crystal & case & functional & remark & C_Q(⁶⁷Zn) [MHz] \\
\hline
amorphous InGaZnO4 (cooled at 270 K/ps) & Zn atom (bonded to 6 O; 2.37 Å from the defect) at interstitial H (charge +1; as a hydroxyl; nearest metals Zn at 2.4 Å, Zn at 2.5 Å, Ga at 2.6 Å, In at 2.8 Å and Zn at 2.8 Å) & HSE06 on r²SCAN geometries & such values missed their lab check; a learned potential made the glass; includes a lasting rearrangement of the glass & -15.9 \\